Calculated properties

When Zn3PI3 (space group Pm, #6) is calculated with r2SCAN+D4, the calculated minimum direct band gap is 2.551 eV. When Mo2LaSi2C (space group P4/mmm, #123) is calculated with PET-OMAD-S (machine-learned potential), the bulk modulus B is 159 GPa. We ran DFT-PBEsol on Zn4Cd3S7 (space group R3m, #160) and found that its θ_D from elastic constants is 280.1 K. When Ge7C (space group Pm, #6) is calculated with DFT-r2SCAN, the calculated bandgap energy is 0.00 eV. We ran DFT-HSE06 on InAl4BiSb4 (space group Cm) and found that its mean bond length between the Bi site and its 4 nearest neighbours is 2.742 Å. When ordered Ba0.5Ca0.5O2 (space group C2/m, #12) is calculated with AFQMC, the atomisation energy per atom is 4.513 eV per atom. When Hg3Mg3Se5Te (space group P3m1, #156) is calculated with PET-OMAD-S (machine-learned potential), the ΔH_f is -0.66 eV per atom. We ran PET-MAD-S 1.6 (machine-learned potential) on Sn2Pb3Si3 (space group Cmm2) (-0.5% biaxial strain in the (001) plane) (remark: without LO-TO splitting) and found that its highest Γ-point phonon frequency is 399 1/cm. When Heusler InPd2Mg (with the lattice vectors of TiPd2In) is calculated with r2SCAN-L, the N(E) within ~0.2 eV of E_F is 0.377 states/eV per atom and the average electron speed at the Fermi level is 9.659 10⁵ m/s. When Zn4CdSSe4 (space group R3m, #160) is calculated with DFT-HSE06, the average electron effective mass is 0.14 mₑ. We ran DFT-PBEsol on ordered PbS0.8Te0.2 (space group R-3m, #166) and found that its Voigt–Reuss–Hill shear modulus is 31.36 GPa, its VRH-averaged elastic modulus E is 79.38 GPa, its C11 is 96.61 GPa, its C12 is 29.83 GPa and its C13 is 43.83 GPa. We ran HLE17 on ZnCsSb (space group P63/mmc, #194) and found that its average electron effective mass is 0.05 mₑ.